DFT results

* Gd3Pd4Au2In3 in I4/mmm, no. 139: DFT-r2SCAN calculated Eg 0.00 eV
* Au2WSe4 in I-42m: r²SCAN+rVV10 magnetic moment 0.00 μ_B/atom